Simulation summary

formula; symmetry; theory; result
LiRuO4; Cmcm, orthorhombic; hybrid DFT (HSE06); "sizes of the largest moments within atomic spheres (Ru) 0.39 μB; sizes of the largest moments within atomic spheres (O) 0.11 μB"
CrZrF6; I4/mmm; hybrid DFT (HSE06); sizes of the largest moments within atomic spheres (Cr) 3.18 μB